{"compound": "ZnPb4S4Se", "space_group": "R3m", "method": "M05", "theoretical E_g [eV]": 2.15}
{"compound": "ordered Pt4PdZn0.5Hg0.5", "space_group": "I4/mmm", "method": "HSE", "theoretical E_g [eV]": 0.00}
{"compound": "Na4H2O2BrCl", "space_group": "Pm", "method": "HSE", "remark": "doubtful: it includes the strain energy of another functional's geometry", "excess enthalpy over a mechanical mixture of P21/m Na2HOCl and P21/m Na2HOBr [meV atom⁻¹]": 2.922}
{"compound": "AlAgSiSe4", "space_group": "I-4", "method": "GGA-PBEsol", "average volume per atom [Å3/atom]": 24.6}
{"compound": "MgZn2F6", "space_group": "P-31m", "system": "at 8 GPa", "method": "vdW-DF-cx", "average volume per atom [Å3/atom]": 10.7}
{"compound": "Pt3SrSi2", "space_group": "P6/mmm", "method": "SevenNet-0 (machine-learned potential)", "ΔH_f [eV atom⁻¹]": -0.90}
{"compound": "ordered SnSe0.2Te0.8", "space_group": "C2/m", "method": "GGA-PBEsol", "average volume per atom [Å3/atom]": 30.1}
{"compound": "Ag5Hf", "space_group": "P4/mmm", "method": "MACE-MPA-0 (machine-learned potential)", "average volume per atom [Å3/atom]": 18.7}
{"compound": "BaSrPtBr", "space_group": "P21/m", "system": "on the lattice of BaSrPtI", "method": "r2SCAN+SOC", "theoretical E_g [eV]": 0.00}
{"compound": "ordered Ba0.5Sr0.5Au2AgZn2", "space_group": "C2/m", "method": "r²SCAN", "density of electronic states g(E) within roughly 0.4 eV on either side of the Fermi level [states/eV per atom]": 0.350, "highest phonon frequency at q = 0 for the cell used in the calculation [cm⁻¹]": 175.6, "excess enthalpy over a mechanical mixture of P-3m1 SrAu2AgZn2 and P-3m1 BaAu2AgZn2 [meV atom⁻¹]": 4.301}
{"compound": "Zn4BeS5", "space_group": "I-4m2", "method": "HSE", "elastic tensor component C13 [GPa]": 62.83, "elastic tensor component C33 [GPa]": 116.0, "elastic tensor component C44 [GPa]": 51.72, "ν_H": 0.289, "longitudinal sound speed in the polycrystalline material [km s⁻¹]": 5.863, "polycrystalline transverse sound velocity [km s⁻¹]": 3.195}
{"compound": "Zn6Te5S", "space_group": "Cm", "system": "-1% biaxial strain in the (001) plane", "method": "r2SCAN+D3(BJ)", "E_strained − E_unstrained [meV atom⁻¹]": 1.812, "average of the two in-plane principal stresses (tension taken as positive) [GPa]": -1.102}
{"compound": "ordered SrLaNa0.5Li0.5SSe2", "space_group": "Amm2", "method": "r²SCAN", "average volume per atom [Å3/atom]": 26.9}
{"compound": "Fe5HfS6", "space_group": "P-31m", "method": "rSCAN", "remark": "not the ground state; doubtful: it includes the strain energy of another functional's geometry", "ΔH_f [eV atom⁻¹]": -0.48}
{"compound": "ordered PdIn0.5Ga0.5", "space_group": "P4/mmm", "method": "r²SCAN", "volumetric mass density [g cm⁻³]": 10.31, "nearest-neighbor distance averaged over all atoms [angstrom]": 2.696, "cell parameter a [angstrom]": 3.086, "lattice parameter c [angstrom]": 6.721, "mean Ga-site bond distance (CN = 8) [angstrom]": 2.633}
{"compound": "V2MoC2", "space_group": "R-3m", "system": "on the lattice of TiV2C2", "method": "optB88-vdW", "density of electronic states g(E) within roughly 0.2 eV on either side of the Fermi level [states/eV per atom]": 0.756}